Crystal; Method; Remark; Migration barrier of the pair of substitutional Zr and a vacancy on Rh sites [eV]
bulk diffusion of Zr in fcc Rh; RPBE; the same calculation in r2SCAN missed its lab check; 1.67